Calculated properties

[r²SCAN+U shifted to the HSE06 gap] O4 V2 Zn1 (No. 1): refractive index at 45° from [001] at a wavelength of 589 nm = 2.23, real part of the refractive index at 589 nm with the electric field 54° off the a axis = 2.25, real part of the refractive index at 589 nm with the electric field 37° off the a axis = 2.34
[r²SCAN] Ca1 La1 Rh4 (No. 216): average volume of calcium atoms by Bader partitioning = 12.5 Å3, average volume of lanthanum atoms by Bader partitioning = 19.9 Å3, average volume of rhodium atoms by Bader partitioning = 19.2 Å3
[r²SCAN+rVV10] Sr1 Te1 (No. 194): m*_DOS (electrons) = 1.1 m_0, N_c at room temperature = 2.8e+19 cm⁻³, energy distance from the lowest conduction band to the next = 1.23 eV, m_h* = 0.60 m_0, hole density-of-states effective mass = 0.92 m_0, effective density of states for holes at room temperature = 2.2e+19 cm⁻³
[r²SCAN+U] Cu3 Mn1 O6 (No. 65): Mn-site V_zz = 2.78 ×10²¹ V/m², EFG asymmetry parameter η at the Mn site = 0.85, magnitude of C_Q(Mn) = 22.2 MHz, highest zero-field quadrupole resonance frequency of the Mn nuclei = 6.02 MHz